DFT results

Q: What does PBEsol at r2SCAN's lattice give for the V_Si–F_C complex in 4H-CSi (4H structure, net charge 0, near-Cs geometry, strictly C1)?
A: The mean distance from F to 2 Si neighbours (for the defect's F) is 1.944 Å.